HISS run on an O vacancy with added H near the interface of amorphous SiO2 on amorphous InGaZnO4 (model 2), 1.2 Å into the amorphous InGaZnO4 from interface 1 (remark: one site in one model; one charge is only metastable; the glass itself may hold the carrier; the passivant doesn't stay bonded at the defect; the defect moves or rebonds away from this site; an unsure charge correction; its depth differs with its charge; the same calculation in HSE06 missed its lab check) finished: (+3/+1) charge transition level above the VBM of amorphous InGaZnO4 = 3.78 eV
HSE06 run on missing O atom with S added, near the boundary of amorphous Al2O3 on amorphous InGaZnO4, within non-crystalline InGaZnO4, 0.2 Å from interface no. 1 (remark: one site in one model; the glass itself may hold the carrier; includes a wider rearrangement of the stack; this method missed its lab check) finished: (+4/+2) charge transition level above the VBM of amorphous InGaZnO4 = 2.18 eV